Computed values

Crystal  Case  Functional  Si-Si distance at the transition state (a bond that the reaction forms, longer of two) [Å]  Lower bound on the transition state's imaginary frequency [cm-1]
otherwise H-covered Si(001)-2×1  reaction Si4H10(g) → Si2H5* + Si2H5* (dissociative adsorption) at the two atoms of one dimer (bare Si and bare Si), 2.36 nm² cell  r²SCAN+rVV10  2.66  184